According to r2SCAN+SOC, RuCu (space group P4mm) has an energy of formation of 0.24 eV/atom. According to DFT-r2SCAN, CdAs2 (space group I4122) has an energy of formation of -0.15 eV/atom. In experiments on it, the formation enthalpy is -4.2 kcal/mol (298 K). At the PET-OMAD-S (machine-learned potential) level, SrPtCu (space group P-6m2) shows an energy of formation of -0.42 eV/atom. At the optB86b-vdW level, Ta4Si3Ge (space group C2/m) (remark: doubtful: it includes the strain energy of another functional's geometry) shows an energy of formation of -0.19 eV/atom. According to DFT-PBEsol, ordered HgGe0.5Si0.5Sb2 (space group I-4) has an energy of formation of 0.11 eV/atom. According to DFT-PBEsol, MgNb2Si2 (space group P4/mbm) has an energy of formation of -0.49 eV/atom. At the PET-OMAD-S+D3(BJ) (machine-learned potential) level, GaBrI2 (space group Cm) shows an energy of formation of -0.86 eV/atom. At the r2SCAN+SOC level, Hf2TaTi3N6 (space group R32) shows an energy of formation of -1.71 eV/atom. At the DFT-PBEsol level, Cu2AuAsSe4 (space group I-42m) shows an energy of formation of -0.05 eV/atom. According to r2SCAN+rVV10, ordered Hg0.2Zn0.8S0.2Se0.8 (space group I-4m2) has an energy of formation of -0.73 eV/atom. At the DFT (LDA) level, TaPt2 (space group I4/mmm) shows an energy of formation of -0.74 eV/atom. According to BEEF-vdW, Cu2In4SbPSe4 (space group C222) has an energy of formation of -0.32 eV/atom. According to SevenNet-l3i5 (machine-learned potential), MnCo2InGa2 (space group I4/mmm) has an energy of formation of -0.09 eV/atom. According to optB86b-vdW, InGa2Al3As4Sb2 (space group Cm) (remark: doubtful: it includes the strain energy of another functional's geometry) has an energy of formation of -0.25 eV/atom. At the DFT-PBEsol level, MgGd3O (space group R-3m) shows an energy of formation of -1.24 eV/atom. At the DFT (LDA) level, ruthenium(III) oxide (space group C2/c) shows an energy of formation of -1.11 eV/atom. At the SG4 level, YScAu4 (space group C2/m) shows an energy of formation of -0.82 eV/atom. According to DFT-PBEsol, Ca2SeS2 (space group C2/m) has an energy of formation of -1.59 eV/atom. At the DFT-PBEsol level, Cs3FBr2 (space group P-3m1) shows an energy of formation of -2.12 eV/atom. At the DFT-r2SCAN level, ordered Sr0.5Ca0.5PbO3 (space group Pmc21) shows an energy of formation of -1.94 eV/atom. At the DFT-PBEsol level, Zr2TaMo3 (space group P2/m) shows an energy of formation of 0.05 eV/atom. At the DFT-HSE06 level, TiMo5AlAg (space group Pmm2) (remark: doubtful: it includes the strain energy of another functional's geometry) shows an energy of formation of 0.10 eV/atom. At the DFT-HSE06 level, D019 MoRh3 shows an energy of formation of -0.31 eV/atom. According to DFT-PBEsol, cesium strontium fluoride (space group R-3c) has an energy of formation of -3.43 eV/atom. At the DFT (LDA) level, K2MgBr2I2 (space group I4/mmm) shows an energy of formation of -1.77 eV/atom. At the TM level, VNbN2 (space group Pmm2) shows an energy of formation of -1.23 eV/atom. At the DFT-r2SCAN level, LaTaN2O (space group Fmm2) shows an energy of formation of -2.21 eV/atom. According to DFT-r2SCAN, CaZrN2 (space group P4/nmm) has an energy of formation of -1.56 eV/atom. At the DFT-r2SCAN level, dihafnium nitride (space group P-3m1) shows an energy of formation of -1.36 eV/atom. At the DFT-PBEsol level, MoNb2Si2 (space group P4/mbm) shows an energy of formation of -0.62 eV/atom. At the AM05 level, BeCu2 (space group I4/mmm) shows an energy of formation of -0.08 eV/atom. At the DFT-HSE06 level, MnFe7 (space group Fm-3m) shows an energy of formation of 0.08 eV/atom.